With r²SCAN, we obtain for Mo Σ7 (321)[-111] symmetric tilt GB (bcc) containing Ar (1 solute atom per 0.93 nm²) (remark: not checked against measurements) a segregation energy to the free surface, referenced to a substitutional solute in bulk Mo, most favourable site on either fracture surface (negative favours segregation) of -8.57 eV.
With r²SCAN, we obtain for Ru at the Mo(110)/TiN(111) coincidence interface with N-terminated TiN (solute coverage 1 atom per 0.98 nm², 14:13 coincidence cell, 0.8° rotation, TiN strained 0.2% and -2.7%) (remark: not checked against measurements; an idealized interface, with no sites tried inside the TiN; the fracture surfaces are metastable) an E_seg^FS, solute from a bulk substitutional site in Mo to the TiN fracture surface (negative = binding) of -0.05 eV.
With r2SCAN+rVV10, we obtain for Ni at the coincidence interface of Mo(110) with two sheets of graphene (one solute atom per 1.12 nm², matched at 16:22 surface cells, rotated by 6.2°, graphene strained by -0.1% and -2.6%) (remark: not checked against measurements; an idealized interface, with no sites tried inside the graphene) a free-surface segregation energy from a substitutional site in bulk Mo (negative if bound) (solute on the graphene fracture surface) of 2.77 eV.
With r²SCAN, we obtain for copper at the coincidence-lattice interface of molybdenum (110) with the nitrogen-terminated (0001) face of WC-type TaN (solute coverage 1 atom per 1.05 nm², 15:14 coincidence cell, 0.4° rotation, TaN strained 1.4% and -0.7%) (remark: not checked against measurements; an idealized interface, with no sites tried inside the TaN; the fracture surfaces are metastable) an E_seg^FS, solute from a bulk substitutional site in Mo to the TaN fracture surface (negative = binding) of -0.65 eV.
Calculations on Ru at the coincidence interface of Mo(110) with N-terminated wurtzite AlN(000-1) (one solute atom per 0.84 nm², matched at 6:5 surface cells, rotated by 19.5°, AlN strained by 1.4% and -0.6%) with r²SCAN (remark: not checked against measurements; an idealized interface, with no sites tried inside the AlN) yield a ΔE_seg^s, bulk Mo substitutional site → Mo fracture surface (negative if segregation is favored) of -0.61 eV.
With r²SCAN, we obtain for Ta at the coincidence-site interface formed by joining Mo(110) to Ti(0001) (interfacial solute density of one atom per 1.05 nm², 15:14 surface cells in coincidence at 0.4°, titanium layer strained by 1.4% and -0.6%) (remark: not checked against measurements; an idealized interface, with no sites tried inside the Ti; the partner has distorted; the host has moments that may be an artifact) a ΔE_seg^s, bulk Mo substitutional site → Mo fracture surface (negative if segregation is favored) of 0.01 eV.